At the GGA-PBE level, a selenium dopant on a phosphorus site in zinc-blende gallium monophosphide [F-43m] (25% Se doping) shows an a of 5.608 Å, an average distance from the impurity site to the 4 nearest atoms of 2.586 Å and a volume change per atom of 5.775 %.